Calculated properties

1. LaHBr2 (P6_3/mmc, No. 194), neutral missing H atom, supercell of 32 atoms: PBEsol+D3(BJ) net spin moment of the cell 1 μB, largest spin moment on one atom 0.246 μB
2. Pb6S2SeTe3(010) slab (C2/m, No. 12), film thickness 19.7 Å: HSE calculated band gap 0.90 eV
3. CuH6N2Br (C2/c), Ge substituting for N, 1 in 12: r2SCAN+D3(BJ) largest spin moment on one atom 0.248 μB
4. La2Cu2Ga (Immm): MACE-MPA-0 (machine-learned potential) (remark: doubtful: it relaxed to a cell whose proportions differ from the given one's by over 8%; without LO-TO splitting) highest zone-center phonon frequency 142 cm⁻¹